Calculated properties

formula; space group; system; method; result
W3B2; No. 127; P dopant on a B site, substituted fraction x = 1/12; PET-OMat-S (machine-learned potential); substitution energy 1.4 eV
YIrAsO; P4/nmm; neutral N interstitial, 32-atom cell, from the pure elements; MACE-MPA-0 (machine-learned potential); formation energy 1.8 eV
TlInF3(110); No. 12; 8.4 Å thick film; DFT-HSE06; calculated band gap 3.8 eV
Fe2Ir; C2/m; (100) surface, 12.5 Å film; DFT-PBEsol; surface energy 3.0 J/m²
Mg4In4Sn(001); No. 139; 4.4 Å thick film; r²SCAN+SOC; density of states within about 0.2 eV of the Fermi level 0.475 states/eV per atom
MgSc2SnO6(10-10); No. 164; 11.6 Å thick film; mBEEF; electron affinity 3.7 eV
Mg4Pd2GaAl(11-20); No. 187; 10.9 Å thick film; r²SCAN+SOC; density of states within about 0.2 eV of the Fermi level 0.486 states/eV per atom
Sr2Zn3Ga4Ge; No. 115; neutral Ge-on-Ga antisite defect (site 3 of 3), 30-atom host supercell; DFT-PBEsol; density of states within about 0.4 eV of the Fermi level 0.316 states/eV per atom